We ran PBEsol on perovskite BaZrO3 with 1 In and 1 Nb both substituting for Zr per 8 formula units (lowest arrangement found, stress-free, space group P-1) (remark: not checked against measurements; its symmetry isn't settled) and found that its lowest optical phonon frequency ω(Γ) for the 40-atom cell with no LO-TO correction is 13 cm⁻¹ and its highest optic-mode wavenumber at the Brillouin-zone centre (cell of 40 atoms, LO–TO splitting omitted) is 789 cm⁻¹.
When perovskite SrTiO3 with 2 Sr replaced by Pb in a supercell of 8 formula units (one quasi-random cell, stress-free, space group Pm) is calculated with PBEsol (remark: not checked against measurements; its symmetry isn't settled), the lowest optical phonon frequency ω(Γ) for the 40-atom cell with no LO-TO correction is 23 cm⁻¹ and the highest optic-mode wavenumber at the Brillouin-zone centre (cell of 40 atoms, LO–TO splitting omitted) is 816 cm⁻¹.
When perovskite-type NaTaO3 ((111) film at -2% biaxial strain, space group P21/c) is calculated with PBEsol (remark: not checked against measurements), the lowest optical phonon frequency ω(Γ) for the 20-atom cell with no LO-TO correction is 61 cm⁻¹ and the highest optic-mode wavenumber at the Brillouin-zone centre (cell of 20 atoms, LO–TO splitting omitted) is 949 cm⁻¹.